{"compound": "uncovered (111) face of copper", "system": "N atom (bonded to 2 C and Zr; N-C 1.45 Å, N-Zr 2.08 Å) of intact adsorbed Zr(NMe2)4, coverage 0.67 per nm²", "method": "r2SCAN+rVV10", "height above the adsorbate-free surface's top heavy atom [Å]": 4.9}
{"compound": "hydroxylated hexagonal La2O3(0001), with 10.0 OH per nm²", "system": "F atom (in F5W; bonded to W; F-W 1.90 Å; one of 2 alike) of the adsorbed product of the step O-H* + WF6 → O-WF5* + HF, coverage 0.83 per nm²", "method": "r2SCAN+rVV10", "remark": "one of several forms of this termination; the surface is metastable, as it has a lower form; the product may have lower forms", "height above the adsorbate-free surface's top heavy atom [Å]": 2.3}